Computed values

Task: estimate the PBEsol (partly with r²SCAN force constants) + T-matrix and Boltzmann transport result for indium on the silicon site (In_Si) in 4H-CSi (space group P6₃mc) (4H, hex. Si site, net charge -1, 1E+20 defects/cc, excl. free-carrier scattering, orientation avg.) (remark: the same calculation in r2SCAN missed its lab check on dopants that give free carriers; the defect's scattering is probably a little low; from a small supercell, whose images affect the defect strongly).
Answer: reduction of the lattice thermal conductivity at 300 K 63 % and added thermal resistivity at 300 K 4.0 m K/kW